First-principles data

According to HSE06 with spin-orbit coupling where it matters, over all directions, diamond-cubic Ge (space group Fd-3m) has an electron effective mass m* of 0.12 m_e. In the lab, it shows an electron mass of 0.082 m_e (light electrons (smaller of two masses)).